Computed values

Q: What does HSE06 (relaxed in HSE06) give for the molecular N2 interstitial defect in amorphous GaZnO (Ga/Zn = 5/1) (remark: a learned potential made the glass; not checked against measurements; a lower hop is often missed; one hop doesn't show how mobile it is)?
A: The site-to-site standard deviation of the lowest activation energy for a single N2 hop (sites beside voids, charge 0) is 0.87 eV.